{"formula": "3C-silicon carbide", "sg": "F-43m", "case": "B-H pair (B_C–H_i), 3C polytype, charge +1, spin 1/2, about C2v symmetry, nucleus: C with 4 Si at 1.88 to 1.90 Å, 3.1 Å from the atom with the most spin, mean of 2 alike", "xc": "r2SCAN on HSE06 geometries", "remark": "probably depends on the cell's size; in a test radical the isotropic part was over 25% off the all-electron value", "A_iso(¹³C) [MHz]": 12.2, "dipolar ¹³C hyperfine coupling constant T (A∥ = a_iso + 2T) [MHz]": 7.14}
{"formula": "C", "sg": "Fd-3m", "case": "Al on C's site next to N on C's site, charge +1, spin 1/2, about Cs symmetry, nucleus: C with 4 C at 1.53 to 1.54 Å, 2.37 Å from the atom with the most spin, mean of 2 alike", "xc": "DD-PBE0 on HSE06 geometries", "remark": "probably depends on the cell's size", "A_iso(¹³C) [MHz]": 6.65, "dipolar ¹³C hyperfine coupling constant T (A∥ = a_iso + 2T) [MHz]": 3.86, "Voronoi atomic spin population ρ [electrons]": 0.025}
{"formula": "hexagonal boron nitride", "case": "C-vacancy pair (C_B–Va_N), at the measured lattice, charge +1, spin 1/2, about C2v symmetry, nucleus: C with 2 N at 1.32 Å, part of the defect and with the most spin", "xc": "r2SCAN on HSE06 geometries", "remark": "in a test radical the isotropic part was over 25% off the all-electron value", "A_iso(¹³C) [MHz]": 633, "dipolar ¹³C hyperfine coupling constant T (A∥ = a_iso + 2T) [MHz]": 55.3}